Calculated properties

Within RPBE//rev-vdW-DF2, the elementary step Al(CH3)Cl* + * → Al(CH3)* + Cl* on Co(0001) is found to have an E_a from the adsorbed reactant of 0.06 eV.

Within optB88-vdW//rev-vdW-DF2, CH2CCHCCH(ads) → CH2CCH(ads) + CHC(ads) on RuAl(100) with Al termination (remark: the same calculation in rev-vdW-DF2 missed its lab check) is found to have an E_a from the adsorbed reactant of 1.18 eV and a TS energy vs. gas-phase reactant of -1.72 eV.

Within RPBE//rev-vdW-DF2, the dissociation of adsorbed SiHF into adsorbed SiH and F on the Ni/Si-terminated NiSi(111) surface (remark: the surface itself rearranges) is found to have an E_a from the adsorbed reactant of 0.54 eV.

Within optB88-vdW//rev-vdW-DF2, SiCl3N(CH3)2(ads) → N(CH3)2(ads) + SiCl3(ads) on CoSi2(111) with Si termination (remark: the same calculation in rev-vdW-DF2 missed its lab check; only an estimate, as no saddle converged) is found to have an E_a from the adsorbed reactant of 1.25 eV and a TS energy vs. gas-phase reactant of 0.47 eV.

Within optB88-vdW//rev-vdW-DF2, the elementary step CCHCHC(CH)CHC* + * → CCHCHC(C)CHC* + H* on Ru(0001) (remark: the same calculation in rev-vdW-DF2 missed its lab check) is found to have an E_a from the adsorbed reactant of 0.29 eV.

Within optB88-vdW//rev-vdW-DF2, the reaction Zr(CH3)* → Zr(CH2)* + H* on Si-terminated ZrSi2(021) (axes c < a < b) (remark: the same calculation in rev-vdW-DF2 missed its lab check; the barrier may be too low, as DFT didn't follow the whole path) is found to have an E_a from the adsorbed reactant of 1.13 eV.

the surface step AlH3(N(CH3)3)* → AlH3* + N(CH3)3* on the Al/Co-terminated CoAl(110) surface was studied in optB88-vdW//rev-vdW-DF2 (remark: the same calculation in rev-vdW-DF2 missed its lab check; it probably has a faster way to split), where its E_a from the adsorbed reactant equals 0.76 eV and its TS energy vs. gas-phase reactant equals -2.53 eV.

the elementary step CCHOH* + * → CCHO* + H* on Ir(111) was studied in rev-vdW-DF2 (remark: this method missed its lab check), where its E_a from the adsorbed reactant equals 0.55 eV.

RhCl(CO)* dissociation into RhCl* and CO* on N-precovered Rh(111) (6.0 N/nm²) (1.01 nm² cell) was studied in r²SCAN+rVV10//rev-vdW-DF2 (remark: the same calculation in rev-vdW-DF2 missed its lab check on clean surfaces' barriers; the layer has a lower arrangement that the search missed; the barrier may be too high, as the path starts above the reactants' lowest state; the layer rearranges into a higher form than its reference, and a lower one may exist; the slab's lower magnetic state isn't used), where its E_a from the adsorbed reactant equals 0.65 eV, its reverse E_a relative to isolated adsorbed products equals 0.75 eV and its coverage-induced shift of the transition-state energy from its clean-surface value, both relative to the gas phase equals 0.98 eV.

Within optB88-vdW//rev-vdW-DF2, the reaction Ti(CH3CH(CH3)O)(CH3C(CH3)O)* → Ti(CH3CH(CH3)O)* + CH3C(CH3)O* on Al-terminated Al3Ti(110) (remark: the same calculation in rev-vdW-DF2 missed its lab check; the program warned about an electronic state; the saddle has no imaginary mode on a rigid slab) is found to have an E_a from the adsorbed reactant of 1.34 eV.

Within optB88-vdW//rev-vdW-DF2, Al(CH3)F2(ads) → Al(CH3)F(ads) + F(ads) on Al-terminated Al3Ta(110) (remark: the same calculation in rev-vdW-DF2 missed its lab check; the top lies below the separated reactants or products) is found to have an E_a from the adsorbed reactant of 0.67 eV and a TS energy vs. gas-phase reactant of -1.44 eV.

the reaction SiCl3N(CH3)2* → SiCl2N(CH3)2* + Cl* on Si-terminated PtSi(011) (axes b < a < c) was studied in r²SCAN+rVV10//rev-vdW-DF2 (remark: the same calculation in rev-vdW-DF2 missed its lab check), where its E_a from the adsorbed reactant equals 0.58 eV and its TS energy vs. gas-phase reactant equals -0.55 eV.